DFT results

r2SCAN run on beta-silicon carbide, Y incorporated on the C sublattice (Y(C)) (remark: this charge state isn't settled) finished: Bader charge of the Y atom (defect charge +1) = 1.43 e
LDA on r2SCAN+rVV10 geometries run on a free-standing (001) film of 6 cation layers cut from θ (C2/m) Al2O3, indexed on a 11.8 × 2.9 × 5.6 Å cell, bare (remark: not checked against measurements; it may have no barrier to the lower form; only metastable) finished: surface energy (mean of both faces) = 2.64 J/m2, energy relative to the bulk α (corundum, R-3c) phase = 597.1 meV per cation, magnitude of the difference between its faces' vacuum levels = 0.00 eV
HISS run on an O vacancy with added 2 H near the interface of amorphous SiO2 on amorphous InGaZnO4 (model 2), 2.3 Å into the amorphous InGaZnO4 from interface 1 (remark: one site in one model; the defect moves or rebonds away from this site; an unsure charge correction; a lower structure may be missing; not checked against measurements) finished: binding energy (positive if bound) relative to 2 free H atoms (charge +2 before and after) = 3.76 eV
transition-state theory on optB88-vdW//r2SCAN+rVV10 (no better than guessing on published processes) run on bare Co(0001) surface relative to amorphous SiO2 with 4.1 OH nm⁻², initial uptake of (benzene)(1,3-cyclohexadiene)ruthenium with no inhibitor, precursor pressure of 10 Pa (remark: r2SCAN+rVV10 missed its lab check on sticking probabilities; first steps on ideal surfaces, not a film's selectivity; one patch of a glass that a learned potential made; the limits are for a further step that takes 1 s or no time; the slab has a lower form; this approach missed its lab check on selectivity; uptake on Co(0001) may be too high; uptake on SiO2 may be too low) finished: lower limit of log10 of the uptake rate on Co(0001) over that on SiO2 (150 °C) = 0.0, lower limit of log10 of the uptake rate on Co(0001) over that on SiO2 (250 °C) = 0.6, lower limit of log10 of the uptake rate on Co(0001) over that on SiO2 (350 °C) = 1.3, upper limit of log10 of the uptake rate on Co(0001) over that on SiO2 (150 °C) = 1.1, upper limit of log10 of the uptake rate on Co(0001) over that on SiO2 (250 °C) = 4.5, upper limit of log10 of the uptake rate on Co(0001) over that on SiO2 (350 °C) = 6.9
PBE0-D3(BJ)//ωB97X-D3(BJ) run on gaseous TiCl4(SMe2), name: tetrachloro(dimethyl sulfide)titanium (remark: not checked against measurements) finished: vertical ionization energy = 9.52 eV, adiabatic ionization energy (the cation is in loosely held pieces) = 8.60 eV, vertical electron affinity = 2.15 eV, adiabatic electron affinity = 2.63 eV, anion vertical detachment energy = 2.99 eV
rev-vdW-DF2 run on O loss from MoO(acac)* to give Mo(acac)* and O* on Mo(110), acac: acetylacetonate (remark: this method puts whole depositions too far uphill) finished: reaction energy (each species adsorbed separately) = 0.27 eV
B2GP-PLYP-D3(BJ)//ωB97X-D3(BJ) run on the gas-phase dissociative ionization e⁻ + TiH3(SH) → TiH3 + SH⁺ + 2 e⁻ (remark: not checked against measurements) finished: thermochemical threshold energy at 0 K = 13.61 eV
detailed balance with unit sticking on r2SCAN+rVV10//rev-vdW-DF2 run on CH3CH(CH3)CH(CH3)CH3 adsorbed on Ru/Si-terminated CsCl-type RuSi(110) (remark: the same calculation in rev-vdW-DF2 missed its lab check on binding energies) finished: log10 of the desorption rate constant in s⁻¹ (200 °C) = 9.2, log10 of the desorption rate constant in s⁻¹ (300 °C) = 10.4, log10 of the desorption rate constant in s⁻¹ (400 °C) = 11.2
r2SCAN ΔSCF on HSE06 geometries run on 4H-SiC substrate with its polar faces covered by nitrided SiO2, Si atom (bonded to 3 C at 1.90 Å; 0.0 Å from the defect's centre; 0.7 Å into the 4H-SiC from the interface at the Si face (0001) of 4H-SiC) at a Si dangling bond (backed by three C) (charge 0; spin moment 1 μB; 0.7 Å into the 4H-SiC from the interface at the Si face (0001) of 4H-SiC) in a stack (remark: atoms' shifts narrowly missed their lab check; one small model of the interface; the mean of any spin-split line; the frozen core made Si's shifts 12% too large in test molecules) finished: core-level Si 2p binding-energy shift (relative to the same atom without the defect) = -0.17 eV
harmonic transition-state theory on rev-vdW-DF2 run on the reaction CH4* → CH3* + H* on Co/Si-terminated CoSi2(110) (remark: this method missed its lab check on barriers) finished: log10 of the forward rate constant in s⁻¹ (200 °C) = 1.2, log10 of the forward rate constant in s⁻¹ (300 °C) = 2.8, log10 of the forward rate constant in s⁻¹ (400 °C) = 3.9, log10 of the backward rate constant in s⁻¹ (300 °C, per site at unit coverages) = 5.6, log10 of the reaction probability per collision from the gas (300 °C) = -8.6
LAK on r2SCAN geometries run on InGaZnO4 in a low-density amorphous state at 5.24 g/cm³, H atom (of a hydroxyl; nearest O at 0.967 and 2.83 Å; its O has Zn at 2.15 Å (which has 5 O), In at 2.21 Å (6 O), In at 2.31 Å (5 O)) at interstitial H (charge -1; as a hydroxyl; nearest metals Zn at 2.6 Å, In at 2.7 Å, In at 2.7 Å, Ga at 3.0 Å and Ga at 3.3 Å) (remark: such values missed their lab check, which had only other elements; a learned potential made the glass; metals trap two of the electrons, and in HSE06 such forms are almost never as stable as charge +1; includes a lasting rearrangement of the glass) finished: quadrupole coupling C_Q of ²H = 0.304 MHz, field-gradient asymmetry η = 0.02
r2SCAN-D4//ωB97X-D3(BJ) run on gaseous Ga(vinyl), name: vinylgallium (remark: not checked against measurements) finished: vertical ionization energy = 7.95 eV, adiabatic ionization energy = 7.76 eV